When AsB (space group F4̄3m, #216) (under [100] uniaxial compressive stress) is calculated with r2SCAN, the transverse strain (along [010], at 24% compressive strain) is 9.1 %, the transverse strain (along [010], at 26% compressive strain) is 10.3 %, the transverse strain (along [010], at 28% compressive strain) is 11.5 % and the transverse strain (along [010], at 30% compressive strain) is 12.7 %.